First-principles data

According to LAK on r²SCAN geometries, a Ga atom (bonded to 4 O; 3.15 Å from the defect) at interstitial H (charge -1; as H on metal; nearest metals Ga at 1.6 Å, In at 2.9 Å, Zn at 2.9 Å, In at 3.1 Å and Zn at 3.1 Å) in a-InGaZnO₄ (low density, 4.75 g/cc) (remark: such values missed their lab check; a learned potential made the glass; the structure isn't a minimum in HSE06; usually not the lowest form at this charge; includes a lasting rearrangement of the glass) has a quadrupole coupling C_Q of ⁷¹Ga of -20.1 MHz.